Computed values

orthorhombic Mn3FeNi2Al6 [Cmmm] was studied in DFT-LDA (remark: doubtful: it includes the strain energy of another functional's geometry), where its energy of formation equals -0.4 eV/atom. Within rVV10, tetragonal MnNiSe2 [P-4m2] is found to have an energy of formation of -0.3 eV/atom. Within r2SCAN+rVV10, monoclinic InAlS3 [C2/m] is found to have an energy of formation of -1.0 eV/atom. Within DFT-LDA, TaMo5Pt2 [P-4m2] (remark: doubtful: it includes the strain energy of another functional's geometry) is found to have an energy of formation of -0.2 eV/atom. tetragonal K2Na2Cd4Bi3As [I4mm] was studied in DFT-LDA (remark: doubtful: it includes the strain energy of another functional's geometry), where its energy of formation equals -0.3 eV/atom. BaCdCu2P2 [P-3m1] was studied in hybrid DFT (HSE06), where its energy of formation equals -0.5 eV/atom. Within PBEsol+D3(BJ), BaCa3S4 [Cmmm] (remark: doubtful: it includes the strain energy of another functional's geometry) is found to have an energy of formation of -2.3 eV/atom. tetragonal NaAgMgSnS4 [I-4] was studied in PBEsol+D3 (remark: doubtful: it includes the strain energy of another functional's geometry), where its energy of formation equals -0.8 eV/atom. Within optB88-vdW, tetragonal CaCu2SiS4 [I-42m] (remark: doubtful: it includes the strain energy of another functional's geometry) is found to have an energy of formation of -1.0 eV/atom. Within r2SCAN+D3(BJ), triclinic CdAlInGeSbAs3 [P1] (remark: doubtful: it includes the strain energy of another functional's geometry) is found to have an energy of formation of -0.2 eV/atom. cubic HfNb3C4 [Pm-3m] was studied in hybrid DFT (HSE06) (remark: doubtful: it includes the strain energy of another functional's geometry), where its energy of formation equals -0.8 eV/atom. Within optPBE-vdW, orthorhombic LaYSn2 [Amm2] is found to have an energy of formation of -0.8 eV/atom. Within PET-MAD-S 1.6 (machine-learned potential), cubic Pt7Te [Fm-3m] is found to have an energy of formation of 0.0 eV/atom. Within hybrid DFT (HSE06), trigonal CaRhPtO6 [P312] is found to have an energy of formation of -1.0 eV/atom. Within DFT-LDA, rhombohedral Pb3Hg2SeTe4 [R-3m] is found to have an energy of formation of -0.3 eV/atom. BS [P-3m1] was studied in rev-vdW-DF2, where its energy of formation equals -0.5 eV/atom.